| Compound | System | Theory | Remark | Result |
|---|---|---|---|---|
| beta-Ga2O3 | O-Ge pair (O_{i}–Ge_{Ga}), charge +1, at a 6-fold site of Ga and a 3-fold site of O, C1 symmetry | r2SCAN | - | O–O bond length at the defect 1.427 Å; net integrated spin magnetization 0 μB |
| clean Ge(100)-p(2×2) surface with asymmetric dimers | O atom (bonded to O, and to Ge of the surface; one of 2 alike) of intact adsorbed O2, coverage 0.78 per nm² | r2SCAN+rVV10 | at best metastable, as a reacted form is lower | length of the O–O bond 1.47 Å; distance from adsorbate O to the bonded surface Ge atom 1.87 Å; perpendicular height above the outermost heavy atom of the adsorbate-free substrate 1.2 Å |
| α-cristobalite SiO2(101) bearing 4.9 Si-H bonds per nm² | O atom (in HO2; bonded to O, and to Si of the surface) of reacted O2 (turned into HO2 (with H from the slab, on Si)), coverage 0.61 per nm² | r2SCAN+rVV10 | other products may be lower | length of the O–O bond 1.47 Å; distance from adsorbate O to the bonded surface Si atom 1.65 Å; perpendicular height above the outermost heavy atom of the adsorbate-free substrate 1.5 Å |